DFT results

## ZrIrSi in P-62m
r²SCAN results
plasma energy ħω_p: 2.58 eV
root-mean-square Fermi velocity: 2.95 ×10⁵ m/s
ρλ: 23.7 ×10⁻¹⁶ Ω m²
ωp,min: 2.14 eV
largest principal value of ωp: 3.29 eV
resistivity × MFP along the best axis: 16.3 ×10⁻¹⁶ Ω m²

## Fe3In2S2 in R-3m
r²SCAN results
elastic constant C11: 137 GPa
elastic constant C12: 35.0 GPa
elastic constant C13: 27.2 GPa
elastic constant C33: 85.3 GPa
elastic constant C44: 37.2 GPa
elastic constant C14: -6.2 GPa

## SrPb2OsO6 in P21/c
r²SCAN results
occupation n_6s per Pb atom: 1.8
centroid of the occupied Pb 6s PDOS (EF = 0): -7.01 eV
occupation n_6p per Pb atom: 1.0
centroid of the occupied Pb 6p PDOS (EF = 0): -4.01 eV
occupation n_5d per Os atom: 5.1
centroid of the occupied Os 5d PDOS (EF = 0): -5.15 eV

## Mg2Rh5BeB2 in P4/mbm
r²SCAN results
average Mg Bader charge: 1.63 e
average Rh Bader charge: -0.92 e
average Be Bader charge: 1.41 e
average B Bader charge: -0.03 e

## VPdAu in I4mm
r²SCAN results
average spin moment per V atom including induced moments: 2.03 μ_B

## La2ScIn3 in P4/mmm
r²SCAN results
density of states at the Fermi level: 0.60 per eV per atom

## Ca2Rh3As2 in C2/m
r²SCAN results
calcium electric field gradient (Vzz): 1.99 ×10²¹ V/m²
asymmetry parameter of the electric field gradient at Ca: 0.39
Ca quadrupolar coupling constant CQ (absolute value): 1.96 MHz
highest pure quadrupole resonance frequency of calcium: 0.414 MHz
arsenic electric field gradient (Vzz): -2.58 ×10²¹ V/m²
asymmetry parameter of the electric field gradient at As: 0.27

## La4SbTe3 in Cmmm
r2SCAN+rVV10 results
shear modulus: 29.1 GPa
modulus of elasticity in tension: 75.1 GPa
Poisson's ratio: 0.29
ρ_calc: 6.47 g/cm3
bulk modulus of elasticity: 59.6 GPa
universal anisotropy index A^U: 3.4